Computed values

According to DFT (r2SCAN), C at the O position adjacent to Sc at the Hf position in HfZrO4 (HZO) (Pc) (C1-symmetry defect of charge +2 at a 3-fold coordinated oxygen site, polar orthorhombic structure with alternating (001) layers of hafnium and zirconium) has a smallest bond length r(C–O) at the defect centre of 1.362 Å and a total spin magnetic moment of 1 μ_B.